Calculated properties

Crystal & Case & Functional & Remark & Result \\
\hline
M-phase (P21/c) Hf$_{0.5}$Zr$_{0.5}$O$_{2}$ (010) film with 5 layers of metal ions and vacuum on both sides & Hf and Zr in alternate planes, bare & r2SCAN+rVV10 & not checked against measurements; the k-mesh can miss a band edge & ionization energy averaged over both surfaces 8.11 eV; electron affinity referenced to the mean vacuum level of the two surfaces 4.41 eV \\
6-cation-layer unsupported (101) slab of polar Pmn2_1 HfO$_{2}$ & indexed on a 3.4 × 5.1 × 3.8 Å cell, with 1 H2O taken up on each face per 26 Å² cell, faces named by its polarization as cut & HSE06 on r2SCAN+rVV10 geometries & not checked against measurements; the film left that phase as it relaxed, and what it became depends on the search; sensitive to the arrangement of H; the k-mesh can miss a band edge & IE (positive polar face) 7.44 eV; ionization potential of the negatively polarized surface 7.78 eV; EA (positive polar face) 1.52 eV; electron affinity (EA) on the face with negative polarisation charge 1.86 eV; computed band gap (counting any surface states) 5.92 eV \\
free-standing (010) slab of nonpolar orthorhombic (Pbcn) ZrO$_{2}$ with 6 cation layers & indexed on a 5.0 × 5.6 × 5.2 Å cell, with 2 H2O taken up on each face per 26 Å² cell & r2SCAN+rVV10 & not checked against measurements; the Pbcn crystal isn't quite a minimum; it may have no barrier to the lower form; sensitive to the arrangement of H; only metastable; the k-mesh can miss a band edge & ionization energy averaged over both surfaces 6.30 eV; electron affinity referenced to the mean vacuum level of the two surfaces 1.40 eV; computed band gap (counting any surface states) 4.91 eV \\